compound & symmetry & case & method & remark & integrated spin magnetization in the atom's Voronoi volume [electrons] \\
\hline
4H-SiC & P63mc & vanadium (V, which isn't a vacancy) on Si's site next to a vacancy of C, 4H polytype, charge +2, spin 1/2, on the hexagonal site of C and the quasi-cubic site of Si, about Cs symmetry, nucleus: C with 3 Si at 1.88 to 1.90 Å and 1 V at 1.93 Å, 1.93 Å from the atom with the most spin, mean of 2 alike & r2SCAN on HSE06 geometries & - & -0.037 \\
monoclinic HfO2 & P21/c & S on O's site next to W on Hf's site, charge 0, spin 1, on the O site with 3 Hf at a mean 2.08 Å, about C1 symmetry, nucleus: Hf with 6 O at 2.03 to 2.25 Å and 1 S at 2.53 Å, 3.49 Å from the atom with the most spin & PBEsol on HSE06 geometries & - & 0.013 \\
diamond cubic Si & Fd-3m & Au on Si's site next to Te on Si's site, charge +1, spin 1, about C3v symmetry, nucleus: Si with 4 Si at 2.35 to 2.36 Å, 5.92 Å from the atom with the most spin, mean of 6 alike & r2SCAN on HSE06 geometries & the ground state is unsure & 0.035 \\